{"formula": "the reaction Ta(CH3)3Cl* → Ta(CH3)3* + Cl* on N-terminated ε-TaN(10-11)", "xc": "rev-vdW-DF2", "remark": "this method missed its lab check", "activation energy from the adsorbed reactant [eV]": 0.09}
{"formula": "reaction NbCp(CO)4* → NbCp(CO)3* + CO* on Si-terminated NbSi2(10-12)", "xc": "RPBE//rev-vdW-DF2", "remark": "the reactant is unbound in this method, so this means little", "activation energy from the adsorbed reactant [eV]": 0.34}
{"formula": "reaction Ru(chd)(CO)3* → Ru(chd)(CO)2* + CO* on Ru(0001) precovered with 1.3 chd per nm²", "case": "1.59 nm² cell, chd: 1,3-cyclohexadiene", "xc": "RPBE//rev-vdW-DF2", "remark": "the search may have missed a lower arrangement of the layer", "activation energy from the adsorbed reactant [eV]": 0.22, "TS energy vs. gas-phase reactant [eV]": -0.63, "ΔΔE_TS (covered − clean, each vs. gas phase) [eV]": 0.43}
{"formula": "IrF(ads) → Ir(ads) + F(ads) on mixed Al/Ir-terminated IrAl(110)", "xc": "optB88-vdW//rev-vdW-DF2", "remark": "the same calculation in rev-vdW-DF2 missed its lab check", "activation energy from the adsorbed reactant [eV]": 1.00}